Simulation summary

r2SCAN with HSE06 band edges run on NiAs–N-terminated diamond (001) interface (remark: this method failed its lab check) finished: ΦBn = 2.86 eV, ΦBp = 2.44 eV
r2SCAN with HSE06 band edges run on V3Ge on ZnTe(001) (remark: this method failed its lab check) finished: ΦBn = 1.77 eV, ΦBp = 0.19 eV